Calculated properties

MACE-MPA-0 (machine-learned potential) gives In6Al3GaP4As6 in Pm a ΔEf of -0.30 eV per atom.
HSE gives Rh4Ni3PtGe4 in P-43m a ΔEf of -0.48 eV per atom.
PET-OMAD-S (machine-learned potential) gives CsKZnSn in Ama2 a ΔEf of -0.16 eV per atom.
LDA gives MgZnGa in C2/m (remark: doubtful: it includes the strain energy of another functional's geometry) a ΔEf of -0.09 eV per atom.